amorphous InZnO_x (In/Zn = 1/2), O atom (bonded to 1 In and 3 Zn; 2.85 Å from the defect) at interstitial H (charge +1; as a hydroxyl; nearest metals Zn at 2.4 Å, Zn at 2.4 Å, Zn at 2.5 Å, Zn at 2.6 Å and In at 2.8 Å) by r²SCAN (remark: not checked against measurements; a learned potential made the glass; without the cell's charged background, about 0.2 eV higher per unit of positive charge; with the core hole its sign may differ) -> O 1s binding energy shift in the initial-state approximation, relative to the O mean in the pristine film -0.07 eV, initial-state O 1s core-level shift (CLS) from the same atom's binding energy in the pristine structure 0.26 eV
amorphous GaZnO_x (Ga/Zn = 1/5), O atom (of a hydroxyl; neighbours Ga at 1.93 Å (which has 4 O), Zn at 2.13 Å (4 O), Zn at 2.19 Å (4 O); H at 0.993 Å; 0.99 Å from the defect) at interstitial H (charge +1; as a hydroxyl; nearest metals Zn at 2.4 Å, Ga at 2.5 Å, Zn at 2.6 Å, Ga at 2.6 Å and Zn at 2.8 Å) by r²SCAN (remark: not checked against measurements; a learned potential made the glass; without the cell's charged background, about 0.2 eV higher per unit of positive charge; with the core hole its sign may differ) -> O 1s binding energy shift in the initial-state approximation, relative to the O mean in the pristine film 1.54 eV, initial-state O 1s core-level shift (CLS) from the same atom's binding energy in the pristine structure 1.82 eV
amorphous GaZnO_x (Ga/Zn = 1/2), O atom (bonded to 4 Zn; 3.72 Å from the defect) at an O vacancy (charge 0; the missing O was bonded to 1 Ga and 3 Zn; nearest metals Zn at 1.4 Å, Ga at 1.7 Å, Zn at 1.9 Å, Zn at 2.4 Å and Zn at 3.4 Å) by r²SCAN (remark: not checked against measurements; a learned potential made the glass; with the core hole its sign may differ) -> O 1s binding energy shift in the initial-state approximation, relative to the O mean in the pristine film 0.09 eV, initial-state O 1s core-level shift (CLS) from the same atom's binding energy in the pristine structure 0.08 eV
amorphous InGaO_x (In/Ga = 1/5), O atom (bonded to 3 Ga; 2.98 Å from the defect) at an O vacancy holding one H (charge +1; as H on metal; the missing O was bonded to 3 Ga; nearest metals Ga at 2.0 Å, Ga at 2.1 Å, Ga at 2.2 Å, In at 3.5 Å and In at 3.7 Å) by r²SCAN (remark: not checked against measurements; a learned potential made the glass; without the cell's charged background, about 0.2 eV higher per unit of positive charge; with the core hole its sign may differ) -> O 1s binding energy shift in the initial-state approximation, relative to the O mean in the pristine film 0.12 eV, initial-state O 1s core-level shift (CLS) from the same atom's binding energy in the pristine structure -0.03 eV
a-InGaZnO (In:Ga:Zn = 2:3:1), O atom (bonded to 3 In and 1 Ga; 2.84 Å from the defect) at an O vacancy (charge +2; the missing O was bonded to 2 In, 1 Ga and 1 Zn; nearest metals In at 2.1 Å, Ga at 2.2 Å, In at 2.3 Å, Zn at 2.6 Å and In at 3.2 Å) by r²SCAN (remark: not checked against measurements; a learned potential made the glass; without the cell's charged background, about 0.2 eV higher per unit of positive charge; with the core hole its sign may differ) -> O 1s binding energy shift in the initial-state approximation, relative to the O mean in the pristine film 1.24 eV, initial-state O 1s core-level shift (CLS) from the same atom's binding energy in the pristine structure 0.25 eV
amorphous In-Zn oxide (In:Zn = 5:1), O atom (bonded to 3 In and 1 Zn; 3.46 Å from the defect) at interstitial H (charge -1; as H on metal; nearest metals In at 1.9 Å, In at 2.0 Å, Zn at 2.7 Å, In at 3.2 Å and In at 3.4 Å) by r²SCAN (remark: not checked against measurements; a learned potential made the glass; usually not the lowest form at this charge; without the cell's charged background, about 0.2 eV higher per unit of positive charge; with the core hole its sign may differ) -> O 1s binding energy shift in the initial-state approximation, relative to the O mean in the pristine film 0.23 eV, initial-state O 1s core-level shift (CLS) from the same atom's binding energy in the pristine structure -0.16 eV
a-InGaZnO (In:Ga:Zn = 4:2:3), O atom (bonded to 2 In and 2 Zn; 2.93 Å from the defect) at an O vacancy (charge 0; the missing O was bonded to 2 In and 1 Zn; nearest metals In at 1.8 Å, Zn at 2.0 Å, In at 2.1 Å, In at 3.5 Å and Ga at 3.5 Å) by r²SCAN (remark: not checked against measurements; a learned potential made the glass; with the core hole its sign may differ) -> O 1s binding energy shift in the initial-state approximation, relative to the O mean in the pristine film -0.02 eV, initial-state O 1s core-level shift (CLS) from the same atom's binding energy in the pristine structure -0.17 eV
amorphous InGaO_x (In/Ga = 3/1), O atom (bonded to 3 In and 1 Ga; 3.99 Å from the defect) at interstitial H (charge +1; as a hydroxyl; nearest metals Ga at 2.5 Å, In at 2.5 Å, Ga at 2.7 Å, In at 2.7 Å and Ga at 3.0 Å) by r²SCAN (remark: not checked against measurements; a learned potential made the glass; includes a lasting rearrangement of the glass; without the cell's charged background, about 0.2 eV higher per unit of positive charge; with the core hole its sign may differ) -> O 1s binding energy shift in the initial-state approximation, relative to the O mean in the pristine film 0.13 eV, initial-state O 1s core-level shift (CLS) from the same atom's binding energy in the pristine structure 0.12 eV
amorphous In-Ga-Zn oxide (In:Ga:Zn = 5:1:3), O atom (bonded to 3 In; 2.62 Å from the defect) at an O vacancy with one H 3.7 Å away (charge +1; as H on metal; the missing O was bonded to 3 In and 1 Zn; the metals nearest to the vacant site are Zn at 1.6 Å, In at 2.1 Å, In at 2.6 Å, Zn at 3.0 Å and In at 3.0 Å) by r²SCAN (remark: not checked against measurements; a learned potential made the glass; without the cell's charged background, about 0.2 eV higher per unit of positive charge; with the core hole its sign may differ) -> O 1s binding energy shift in the initial-state approximation, relative to the O mean in the pristine film -0.55 eV, initial-state O 1s core-level shift (CLS) from the same atom's binding energy in the pristine structure -0.19 eV
amorphous InGaO_x (In/Ga = 2/1), O atom (bonded to 3 In and 1 Ga; 3.51 Å from the defect) at interstitial H (charge -1; as H on metal; nearest metals Ga at 1.6 Å, In at 2.3 Å, In at 2.9 Å, In at 3.5 Å and In at 3.6 Å) by r²SCAN (remark: not checked against measurements; a learned potential made the glass; usually not the lowest form at this charge; includes a lasting rearrangement of the glass; without the cell's charged background, about 0.2 eV higher per unit of positive charge; with the core hole its sign may differ) -> O 1s binding energy shift in the initial-state approximation, relative to the O mean in the pristine film 0.66 eV, initial-state O 1s core-level shift (CLS) from the same atom's binding energy in the pristine structure 0.18 eV
amorphous InGaZnO4 cooled from the melt at 270 K/ps, O atom (bonded to 3 In and 1 Zn; 3.43 Å from the defect) at an O vacancy with one H 4.6 Å away (charge +1; as H on metal; the missing O was bonded to 1 In and 3 Zn; the metals nearest to the vacant site are Zn at 1.9 Å, Zn at 2.3 Å, In at 2.6 Å, Zn at 2.9 Å and Ga at 3.2 Å) by r²SCAN (remark: not checked against measurements; a learned potential made the glass; includes a lasting rearrangement of the glass; without the cell's charged background, about 0.2 eV higher per unit of positive charge; with the core hole its sign may differ) -> O 1s binding energy shift in the initial-state approximation, relative to the O mean in the pristine film 0.24 eV, initial-state O 1s core-level shift (CLS) from the same atom's binding energy in the pristine structure 0.18 eV
amorphous GaZnO_x (Ga/Zn = 2/1), O atom (bonded to 2 Ga and 1 Zn; 2.97 Å from the defect) at interstitial H (charge -1; as a hydroxyl; nearest metals Zn at 2.2 Å, Zn at 2.5 Å, Ga at 2.5 Å, Ga at 2.7 Å and Ga at 2.7 Å) by r²SCAN (remark: not checked against measurements; a learned potential made the glass; the structure isn't a minimum in HSE06; metals trap two of the electrons; includes a lasting rearrangement of the glass; without the cell's charged background, about 0.2 eV higher per unit of positive charge; with the core hole its sign may differ) -> O 1s binding energy shift in the initial-state approximation, relative to the O mean in the pristine film -0.07 eV, initial-state O 1s core-level shift (CLS) from the same atom's binding energy in the pristine structure -0.18 eV
a-InGaZnO (In:Ga:Zn = 1:3:6), O atom (bonded to 2 Ga and 2 Zn; 3.79 Å from the defect) at an O vacancy holding one H (charge -1; as H on metal; the missing O was bonded to 1 In, 1 Ga and 2 Zn; nearest metals Zn at 1.6 Å, Zn at 1.8 Å, Ga at 2.2 Å, In at 2.3 Å and Zn at 2.6 Å) by r²SCAN (remark: not checked against measurements; a learned potential made the glass; it may ionize in a larger cell; metals trap two of the electrons, and in HSE06 such forms are almost never as stable as charge +1; without the cell's charged background, about 0.2 eV higher per unit of positive charge; with the core hole its sign may differ) -> O 1s binding energy shift in the initial-state approximation, relative to the O mean in the pristine film 0.18 eV, initial-state O 1s core-level shift (CLS) from the same atom's binding energy in the pristine structure -0.30 eV
a-InGaZnO (In:Ga:Zn = 4:1:1), O atom (bonded to 2 In and 1 Zn; to 3 In and 1 Zn without the defect; 1.43 Å from the defect) at interstitial H (charge -1; as a hydroxyl; nearest metals Zn at 2.5 Å, In at 2.5 Å, In at 2.7 Å, In at 2.8 Å and In at 3.0 Å) by r²SCAN (remark: not checked against measurements; a learned potential made the glass; metals trap two of the electrons, and in HSE06 such forms are almost never as stable as charge +1; includes a lasting rearrangement of the glass; without the cell's charged background, about 0.2 eV higher per unit of positive charge; with the core hole its sign may differ) -> O 1s binding energy shift in the initial-state approximation, relative to the O mean in the pristine film -0.21 eV, initial-state O 1s core-level shift (CLS) from the same atom's binding energy in the pristine structure -0.28 eV
amorphous InGaO_x (In/Ga = 1/2), O atom (bonded to 1 In and 2 Ga; 3.19 Å from the defect) at interstitial H (charge -1; as a hydroxyl; nearest metals Ga at 2.5 Å, In at 2.7 Å, Ga at 2.8 Å, Ga at 3.0 Å and In at 3.1 Å) by r²SCAN (remark: not checked against measurements; a learned potential made the glass; metals trap two of the electrons, and in HSE06 such forms are almost never as stable as charge +1; without the cell's charged background, about 0.2 eV higher per unit of positive charge; with the core hole its sign may differ) -> O 1s binding energy shift in the initial-state approximation, relative to the O mean in the pristine film -0.70 eV, initial-state O 1s core-level shift (CLS) from the same atom's binding energy in the pristine structure 0.00 eV
amorphous In-Ga-Zn oxide (In:Ga:Zn = 1:4:1), O atom (bonded to 3 Ga; 2.22 Å from the defect) at an O vacancy holding two H (charge +2; as one H on metal and a hydroxyl; the missing O was bonded to 1 In, 1 Ga and 1 Zn; nearest metals Ga at 2.0 Å, In at 2.2 Å, Zn at 2.2 Å, Ga at 3.2 Å and Ga at 3.8 Å) by r²SCAN (remark: not checked against measurements; a learned potential made the glass; without the cell's charged background, about 0.2 eV higher per unit of positive charge; with the core hole its sign may differ) -> O 1s binding energy shift in the initial-state approximation, relative to the O mean in the pristine film -0.03 eV, initial-state O 1s core-level shift (CLS) from the same atom's binding energy in the pristine structure 0.72 eV
amorphous GaZnO_x (Ga/Zn = 5/1), O atom (bonded to 3 Ga; 3.23 Å from the defect) at interstitial H (charge -1; as H on metal; nearest metals Ga at 1.7 Å, Ga at 1.8 Å, Ga at 2.8 Å, Ga at 3.0 Å and Ga at 3.6 Å) by r²SCAN (remark: not checked against measurements; a learned potential made the glass; usually not the lowest form at this charge; includes a lasting rearrangement of the glass; without the cell's charged background, about 0.2 eV higher per unit of positive charge; with the core hole its sign may differ) -> O 1s binding energy shift in the initial-state approximation, relative to the O mean in the pristine film -0.26 eV, initial-state O 1s core-level shift (CLS) from the same atom's binding energy in the pristine structure -0.60 eV
amorphous In-Ga-Zn oxide (In:Ga:Zn = 1:1:2), O atom (bonded to 2 Ga and 1 Zn; 2.63 Å from the defect) (the lower in shift of 2 such) at an O vacancy with one H 3.7 Å away (charge -1; as H on metal; the missing O was bonded to 2 Ga and 1 Zn; the metals nearest to the vacant site are Zn at 1.4 Å, In at 1.9 Å, Zn at 2.3 Å, Ga at 3.0 Å and Zn at 3.3 Å) by r²SCAN (remark: not checked against measurements; a learned potential made the glass; metals trap two of the electrons, and in HSE06 such forms are almost never as stable as charge +1; without the cell's charged background, about 0.2 eV higher per unit of positive charge; with the core hole its sign may differ) -> O 1s binding energy shift in the initial-state approximation, relative to the O mean in the pristine film 0.17 eV, initial-state O 1s core-level shift (CLS) from the same atom's binding energy in the pristine structure -0.24 eV
amorphous InZnO_x (In/Zn = 2/1), O atom (bonded to 2 In and 1 Zn; 3.30 Å from the defect) at an O vacancy holding one H (charge -1; as H on metal; the missing O was bonded to 3 In and 1 Zn; nearest metals In at 1.8 Å, In at 2.3 Å, Zn at 2.7 Å, In at 3.7 Å and In at 3.8 Å) by r²SCAN (remark: not checked against measurements; a learned potential made the glass; it may ionize in a larger cell; metals trap two of the electrons, and in HSE06 such forms are almost never as stable as charge +1; without the cell's charged background, about 0.2 eV higher per unit of positive charge; with the core hole its sign may differ) -> O 1s binding energy shift in the initial-state approximation, relative to the O mean in the pristine film -0.17 eV, initial-state O 1s core-level shift (CLS) from the same atom's binding energy in the pristine structure -0.19 eV
In2O3 (amorphous), O atom (bonded to 4 In; 3.29 Å from the defect) at an O vacancy holding one H (charge +1; as H on metal; the missing O was bonded to 4 In; nearest metals In at 2.2 Å, In at 2.3 Å, In at 2.3 Å, In at 2.6 Å and In at 3.9 Å) by r²SCAN (remark: not checked against measurements; a learned potential made the glass; without the cell's charged background, about 0.2 eV higher per unit of positive charge; with the core hole its sign may differ) -> O 1s binding energy shift in the initial-state approximation, relative to the O mean in the pristine film 0.09 eV, initial-state O 1s core-level shift (CLS) from the same atom's binding energy in the pristine structure 0.02 eV
amorphous In-Ga-Zn oxide (In:Ga:Zn = 3:1:2), O atom (bonded to 1 In, 1 Ga and 2 Zn; 3.94 Å from the defect) at interstitial H (charge -1; as H on metal; nearest metals Ga at 1.7 Å, In at 1.9 Å, In at 2.3 Å, Zn at 3.2 Å and Ga at 3.5 Å) by r²SCAN (remark: not checked against measurements; a learned potential made the glass; usually not the lowest form at this charge; without the cell's charged background, about 0.2 eV higher per unit of positive charge; with the core hole its sign may differ) -> O 1s binding energy shift in the initial-state approximation, relative to the O mean in the pristine film 0.72 eV, initial-state O 1s core-level shift (CLS) from the same atom's binding energy in the pristine structure -0.03 eV
amorphous In-Zn oxide (In:Zn = 1:5), O atom (neighbours Zn at 1.88 Å (which has 3 O), Zn at 1.90 Å (4 O), Zn at 1.92 Å (4 O); 3.35 Å from the defect) at an O vacancy (charge 0; the missing O was bonded to 4 Zn; nearest metals Zn at 1.6 Å, Zn at 1.7 Å, Zn at 1.8 Å, Zn at 2.0 Å and Zn at 3.4 Å) by r²SCAN (remark: not checked against measurements; a learned potential made the glass; with the core hole its sign may differ) -> O 1s binding energy shift in the initial-state approximation, relative to the O mean in the pristine film -0.47 eV, initial-state O 1s core-level shift (CLS) from the same atom's binding energy in the pristine structure -0.67 eV
a-InGaZnO (In:Ga:Zn = 3:2:1), O atom (bonded to 4 In; 3.80 Å from the defect) at an O vacancy holding one H (charge -1; as H on metal; the missing O was bonded to 4 In; nearest metals In at 1.9 Å, In at 2.1 Å, In at 2.4 Å, In at 2.9 Å and Ga at 3.5 Å) by r²SCAN (remark: not checked against measurements; a learned potential made the glass; it may ionize in a larger cell; metals trap two of the electrons, and in HSE06 such forms are almost never as stable as charge +1; without the cell's charged background, about 0.2 eV higher per unit of positive charge; with the core hole its sign may differ) -> O 1s binding energy shift in the initial-state approximation, relative to the O mean in the pristine film -0.12 eV, initial-state O 1s core-level shift (CLS) from the same atom's binding energy in the pristine structure -0.12 eV
a-InGaZnO (In:Ga:Zn = 2:1:3), O atom (bonded to 3 In and 1 Ga; 3.14 Å from the defect) at an O vacancy (charge 0; the missing O was bonded to 1 Ga and 3 Zn; nearest metals Ga at 1.6 Å, Zn at 1.7 Å, Zn at 1.9 Å, Zn at 2.4 Å and Zn at 3.4 Å) by r²SCAN (remark: not checked against measurements; a learned potential made the glass; with the core hole its sign may differ) -> O 1s binding energy shift in the initial-state approximation, relative to the O mean in the pristine film 0.14 eV, initial-state O 1s core-level shift (CLS) from the same atom's binding energy in the pristine structure -0.01 eV